{"formula": "C3 Cr2 Nb2", "sg": "C2/m", "xc": "GGA-PBEsol", "shear modulus [GPa]": 164, "Young's modulus [GPa]": 406}
{"formula": "Ba1 O5 Y2 Zn1", "sg": "Pnma", "xc": "r²SCAN", "bulk modulus [GPa]": 138}
{"formula": "Ba3SrN2F2", "sg": "R3m", "xc": "r²SCAN", "magnetic moment [μB/atom]": 0.00}
{"formula": "thortveitite-type Y₂Si₂O₇", "xc": "r²SCAN", "bulk modulus [GPa]": 148, "experiment": "Y2Si2O7 (γ, P21/c): bulk modulus 112 GPa (ceramic)"}
{"formula": "Co2 Si2 Y1", "sg": "I4/mmm", "xc": "a learned potential, at 300 K with vibrations, on a structure that the potential relaxed and DFT didn't", "volume at 300 K with vibrations by a learned potential [Å³ per atom]": 14.61}
{"formula": "ScTi4N5", "sg": "C2/m", "xc": "r²SCAN", "magnetic moment [μB/atom]": 0.00}
{"formula": "Li1 O4 Sn1 V1", "sg": "Imma", "xc": "r2SCAN+U+rVV10", "shear modulus [GPa]": 70, "Young's modulus [GPa]": 176}
{"formula": "Al2 Ca1 O4", "sg": "P2₁", "xc": "HSE", "computed least direct gap [eV]": 6.12}
{"formula": "Au1 Fe3", "sg": "P4/mmm", "xc": "PBEsol+DMFT at 600 K with a fixed double counting, paramagnetic", "paramagnet's gap by DMFT [eV]": 0.0, "largest instantaneous local moment along one axis by DMFT [μB]": 2.64, "paramagnet's largest lasting local moment along one axis by DMFT [μB]": 2.31}
{"formula": "As5 Co1 Ti10", "sg": "I422", "xc": "r²SCAN", "density [g/cm³]": 6.16, "energy above competing phases [meV/atom]": 29, "cohesive energy [eV/atom]": 5.00, "states at Fermi level [per eV per atom]": 0.67}
{"formula": "Fe1 N1 Pt2", "sg": "P4/nmm", "xc": "r²SCAN", "magnetic moment [μB/atom]": 0.00}
{"formula": "CaGeN", "sg": "P4/nmm", "xc": "r2SCAN, intrinsic part, bands filled at 300 K", "spin Hall conductivity in r2SCAN [ħ/e S/cm]": 51, "spin Hall conductivity in r2SCAN with the spin along its own flow [ħ/e S/cm]": 81}
{"formula": "4H-BaMnO₃", "sg": "P6₃/mmc", "xc": "r2SCAN+U", "magnetic moment [μB/atom]": 0.00}
{"formula": "C3 Hf4 P1", "sg": "R3̄m", "xc": "r²SCAN", "bulk modulus [GPa]": 214}
{"formula": "cubic CsPbBr₃", "xc": "HSE", "computed least direct gap [eV]": 2.26}
{"formula": "Nb2SiC", "sg": "P63/mmc", "xc": "r²SCAN", "density [g/cm³]": 6.74, "energy above competing phases [meV/atom]": 65, "cohesive energy [eV/atom]": 6.90, "states at Fermi level [per eV per atom]": 0.30}